compound	space group	system	functional	N(E) within ~0.2 eV of E_F [states/eV per atom]
hexagonal Zr₂RuGa₃	P6₃/mmc	(101̄0) surface plane, 13.5 Å film	PBEsol	0.852
cubic TiCoNiZn	F4̄3m	(110) surface plane, 6.1 Å film	r²SCAN	0.818
cubic ZrTiMoPd	F4̄3m	(110) surface plane, 4.5 Å film	r²SCAN	0.712
monoclinic CuP₄	P2₁/c	-	HISS	0.224